First-principles data

PET-MAD-S 1.6 (machine-learned potential) gives HfNb₂N (100) (space group P4/nmm) (4.9 Å film) an E_surf of 2.68 J/m^2.
r2SCAN meta-GGA gives HfCoPt₂ (100) (space group I4/mmm) (5.8 Å film) (remark: doubtful: it includes the strain energy of another functional's geometry) an E_surf of 2.48 J/m^2.
r2SCAN meta-GGA predicts that the (110) surface of CdSnSb2 (space group I-42d) (4.6 Å film) has an E_surf of 0.39 J/m^2.
r2SCAN meta-GGA gives Fe₂PdNi₆ (001) (space group C2/m) (21.4 Å film) (remark: doubtful: it includes the strain energy of another functional's geometry) an E_surf of 2.76 J/m^2.
HSE06 hybrid DFT predicts that ordered Mg₀.₅Zn₀.₅Se (010) (space group Pna2₁) (8.2 Å film) has an E_surf of 0.37 J/m^2.
DFT (PBEsol) predicts that Ti₅Mn₄Fe (101) (space group P4/mmm) (11.5 Å film) has an E_surf of 2.73 J/m^2.
SevenNet-0 (machine-learned potential) predicts that Fe₈Co (110) (space group I4/mmm) (11.9 Å film) has an E_surf of 1.61 J/m^2.
optB88-vdW gives Rh₂ZnGe (110) (space group Fm-3m) (10.6 Å film) (remark: doubtful: it includes the strain energy of another functional's geometry) an E_surf of 1.13 J/m^2.
BEEF-vdW gives Mg₅In₆Al (001) (space group Immm) (20.4 Å film) (remark: doubtful: it includes the strain energy of another functional's geometry) an E_surf of 0.55 J/m^2.
r2SCAN meta-GGA predicts that ordered Mg₀.₂Cd₀.₈Te (11-20) (space group R3m) (6.9 Å film) has an E_surf of 0.31 J/m^2.
PET-OMat-S (machine-learned potential) predicts that the (11-20) surface of In2AuCoSb2 (space group R-3m) (8.9 Å film) has an E_surf of 0.59 J/m^2.
DFT (PBEsol) predicts that Ag₉Cu (110) (space group P4/m) (13.5 Å film) has an E_surf of 1.28 J/m^2.
r2SCAN meta-GGA gives ordered AlP₀.₅As₀.₅ (110) (space group I-42d) (5.9 Å film) an E_surf of 1.00 J/m^2.
r²SCAN+SOC predicts that γ-SrRh₂As₂ (101) (19.1 Å film) (remark: doubtful: it includes the strain energy of another functional's geometry) has an E_surf of 0.87 J/m^2.
r²SCAN+SOC gives the (100) surface of BaZn2InSn (space group P4/nmm) (7.0 Å film) an E_surf of 0.76 J/m^2.
SCAN+rVV10 gives Rh₂AgSi (110) (space group P4/mmm) (8.1 Å film) (remark: doubtful: it includes the strain energy of another functional's geometry) an E_surf of 2.06 J/m^2.
PET-MAD-S 1.6 (machine-learned potential) predicts that Zr₄ZnGa (101) (space group P4/mcc) (4.1 Å film) has an E_surf of 1.73 J/m^2.
DFT (PBEsol) predicts that CuGe₂As₃ (010) (space group Imm2) (5.9 Å film) has an E_surf of 0.65 J/m^2.
r2SCAN meta-GGA predicts that the (001) surface of Pb2RuBiO6 (space group P21/c) (16.6 Å film) (remark: not the ground state) has an E_surf of 0.49 J/m^2.
vdW-DF-C09 predicts that Pd₂AgZn₆ (10-10) (space group P-62m) (19.2 Å film) (remark: doubtful: it includes the strain energy of another functional's geometry) has an E_surf of 1.83 J/m^2.
HSE12s predicts that V₅Si (010) (space group Cmmm) (6.1 Å film) (remark: doubtful: it includes the strain energy of another functional's geometry) has an E_surf of 3.36 J/m^2.
DFT (PBEsol) predicts that Y₂Pd₆Sb₃ (10-10) (space group P-62m) (13.1 Å film) (remark: doubtful: the cells may differ in a second way, such as a distortion that only some of them made, so their differences needn't come from the stated change) has an E_surf of 0.92 J/m^2.
PET-OMat-S (machine-learned potential) gives CaAu₄Ag₂ (101) (space group I4/mmm) (4.3 Å film) an E_surf of 0.80 J/m^2.
HISS gives YHf₂Zr₃N₆ (100) (space group C2/m) (13.7 Å film) (remark: doubtful: it includes the strain energy of another functional's geometry) an E_surf of 1.74 J/m^2.